When Tl2HgUBr6 in P1, No. 1 is calculated with r2SCAN+U, the Hg-site Vzz is -2.36 ×10²¹ V/m², the ηQ(Hg) is 0.47, the absolute value of eQV_zz/h at the mercury nucleus is 22.1 MHz and the Hg NQR frequency ν_NQR (highest line) is 11.4 MHz.
When Ba8RhCuAu2 in P2/m is calculated with r²SCAN, the Au-site Vzz is 6.78 ×10²¹ V/m², the ηQ(Au) is 0.40, the absolute value of eQV_zz/h at the gold nucleus is 89.7 MHz and the Au NQR frequency ν_NQR (highest line) is 46.0 MHz.
When double perovskite Ca2FeOsO6 in P2_1/c, No. 14 is calculated with r2SCAN+U, the Os-site Vzz is -1.94 ×10²¹ V/m², the ηQ(Os) is 0.51, the absolute value of eQV_zz/h at the osmium nucleus is 40.2 MHz and the Os NQR frequency ν_NQR (highest line) is 21.0 MHz.
When YbMnIrGe2 in I-4m2, No. 119 is calculated with r²SCAN, the Ir-site Vzz is 4.33 ×10²¹ V/m² and the ηQ(Ir) is 0.03.
We ran r²SCAN on PdCuAu in Cmcm, No. 63 and found that its Au-site Vzz is -2.68 ×10²¹ V/m², its ηQ(Au) is 0.32, its absolute value of eQV_zz/h at the gold nucleus is 35.5 MHz and its Au NQR frequency ν_NQR (highest line) is 18.0 MHz.
We ran r2SCAN+U+rVV10 on TlHgCoCl5 in C2/c, No. 15 and found that its Hg-site Vzz is -23.4 ×10²¹ V/m², its ηQ(Hg) is 0.21, its absolute value of eQV_zz/h at the mercury nucleus is 219 MHz and its Hg NQR frequency ν_NQR (highest line) is 110 MHz.
When IrPd2Ga8 in C2/m is calculated with r²SCAN, the Ir-site Vzz is 3.98 ×10²¹ V/m², the ηQ(Ir) is 0.65, the absolute value of eQV_zz/h at the iridium nucleus is 78.5 MHz, the Ir NQR frequency ν_NQR (highest line) is 42.0 MHz and the ηQ(Pd) is 0.09.
When Ir2MnGa in P4/mmm, No. 123 is calculated with r²SCAN, the Ir-site Vzz is -6.25 ×10²¹ V/m², the ηQ(Ir) is 0.48, the absolute value of eQV_zz/h at the iridium nucleus is 123 MHz and the Ir NQR frequency ν_NQR (highest line) is 63.9 MHz.
We ran r2SCAN+rVV10 on K4Ce3InS8 in R-3m, No. 166 and found that its In-site Vzz is 0.52 ×10²¹ V/m², its ηQ(In) is 0.00, its absolute value of eQV_zz/h at the indium nucleus is 9.78 MHz and its In NQR frequency ν_NQR (highest line) is 1.63 MHz.
When Hf2MnIr in P4/mmm, No. 123 is calculated with r²SCAN, the Ir-site Vzz is 24.8 ×10²¹ V/m², the ηQ(Ir) is 0.00, the absolute value of eQV_zz/h at the iridium nucleus is 490 MHz and the Ir NQR frequency ν_NQR (highest line) is 245 MHz.
We ran r²SCAN on CaAuAl3 in I4mm, No. 107 and found that its Au-site Vzz is -15.0 ×10²¹ V/m² and its ηQ(Au) is 0.00.
When La8AuAl2 in C2/m, No. 12 is calculated with r²SCAN, the Au-site Vzz is -6.00 ×10²¹ V/m², the ηQ(Au) is 0.60, the absolute value of eQV_zz/h at the gold nucleus is 79.4 MHz and the Au NQR frequency ν_NQR (highest line) is 42.1 MHz.
We ran r²SCAN on NiIrGa2 in P4/mmm, No. 123 and found that its Ir-site Vzz is 3.88 ×10²¹ V/m² and its ηQ(Ir) is 0.00.
We ran r2SCAN+rVV10 on HgCdTe2 in Pbcn, No. 60 and found that its Hg-site Vzz is -62.2 ×10²¹ V/m², its ηQ(Hg) is 0.10, its absolute value of eQV_zz/h at the mercury nucleus is 582 MHz and its Hg NQR frequency ν_NQR (highest line) is 292 MHz.
We ran r2SCAN+rVV10 on HgTcO4F in C2/m, No. 12 and found that its Hg-site Vzz is -31.1 ×10²¹ V/m², its ηQ(Hg) is 0.32, its absolute value of eQV_zz/h at the mercury nucleus is 291 MHz, its Hg NQR frequency ν_NQR (highest line) is 148 MHz and its ηQ(Tc) is 0.23.
When Hf2TiAuN in P4/mmm is calculated with r²SCAN, the Hf-site Vzz is -26.3 ×10²¹ V/m², the ηQ(Hf) is 0.09, the absolute value of eQV_zz/h at the hafnium nucleus is 2145 MHz and the Hf NQR frequency ν_NQR (highest line) is 459 MHz.
When La3FeGa5 in P-62m, No. 189 is calculated with r²SCAN, the La-site Vzz is 9.58 ×10²¹ V/m², the ηQ(La) is 0.83, the absolute value of eQV_zz/h at the lanthanum nucleus is 47.7 MHz, the La NQR frequency ν_NQR (highest line) is 9.47 MHz, the Fe-site Vzz is 3.27 ×10²¹ V/m² and the ηQ(Fe) is 0.90.
When FePt2 in I4/mmm, No. 139 is calculated with r²SCAN, the Pt-site Vzz is 7.69 ×10²¹ V/m² and the ηQ(Pt) is 0.00.
When Rb3KAu2Sb2 in Pm is calculated with r2SCAN+rVV10, the Au-site Vzz is -49.5 ×10²¹ V/m² and the ηQ(Au) is 0.04.
When Ti5Os2 in R-3m, No. 166 is calculated with r²SCAN, the Os-site Vzz is -0.91 ×10²¹ V/m², the ηQ(Os) is 0.00, the absolute value of eQV_zz/h at the osmium nucleus is 18.8 MHz and the Os NQR frequency ν_NQR (highest line) is 9.42 MHz.
We ran r²SCAN on SrCaAl in Cmcm, No. 63 and found that its Sr-site Vzz is -4.04 ×10²¹ V/m², its ηQ(Sr) is 0.22, its absolute value of eQV_zz/h at the strontium nucleus is 29.8 MHz, its Sr NQR frequency ν_NQR (highest line) is 4.94 MHz, its Ca-site Vzz is 1.56 ×10²¹ V/m² and its ηQ(Ca) is 0.31.
When MnPtAu2 in P4/mmm, No. 123 is calculated with r²SCAN, the Pt-site Vzz is -6.27 ×10²¹ V/m² and the ηQ(Pt) is 0.20.
We ran r²SCAN on Fe2Pd5Pt in Pbam, No. 55 and found that its Pt-site Vzz is -4.79 ×10²¹ V/m² and its ηQ(Pt) is 0.26.
We ran r²SCAN on NdPtGa in Pnma and found that its Pt-site Vzz is 27.4 ×10²¹ V/m² and its ηQ(Pt) is 0.21.